Computed values

formula, space group, case, functional, result
RuSrGe, "P4/nmm, #129", -, r2SCAN+rVV10, shear modulus G 36 GPa; Young's modulus (Y) 88 GPa
Co3ZnSn2, P-6m2, -, DFT-r2SCAN, cell volume per atom 16.3 Å³ per atom
pyrochlore dysprosium stannate, -, -, DFT-r2SCAN, B0 190 GPa
BeCdS2, "Pca21, #29", -, r2SCAN+rVV10, cell volume per atom 18.9 Å³ per atom
Au5Ta6C4, "P3m1, #156", (0001) slab, DFT-r2SCAN, "molecular H2O adsorption energy (DFT, r2SCAN) -0.28 eV"
RuTaSi, "Pnma, #62", (210) slab, DFT-r2SCAN, vacuum work function 4.65 eV
Ir2OsMo, "P2/m, #10", -, DFT-r2SCAN, cell volume per atom 14.4 Å³ per atom
RuMoV2, "Fm-3m, #225", -, "RPA on RPBE's orbitals, for r2SCAN+rVV10's lowest face", surface energy γ (RPA) 3.32 J m⁻²
CrTa11Ge24, "C222, #21", -, DFT-r2SCAN, shear modulus G 111 GPa; Young's modulus (Y) 270 GPa
PbVO3(OH), P-1, -, r2SCAN+rVV10, decomposition energy ΔEd (compound minus competing phases) 28 meV/atom
Pb2Zr3C2, "R-3m, #166", (0001) slab, DFT-r2SCAN, "molecular H2O adsorption energy (DFT, r2SCAN) -0.10 eV"
CdLaAsSe, "Pmmn, #59", -, r2SCAN+rVV10, E_f -1.33 eV per atom
Sc4Ba3O9, "R-3, #148", (01-15) slab, r2SCAN+rVV10, surface energy σ 1.36 J m⁻²
Sr7Pt4Ag2Sb6Cl2, R-3m, -, r2SCAN+rVV10, ρ 7.02 g/cm^3; decomposition energy ΔEd (compound minus competing phases) 32 meV/atom; cohesive energy Ec 4.28 eV per atom; DOS at EF 0.38 per eV per atom
SnAl2HgSe2S4, "P-4, #81", -, r2SCAN+rVV10, E_f -0.73 eV per atom
RuSiAsP, "Pmc21, #26", (001) slab, DFT-PBEsol, surface energy σ 1.38 J m⁻²